DFT results

MgCsPO4 (space group P-3, No. 147)
functional: r2SCAN
enthalpy of formation: -2.7 eV per atom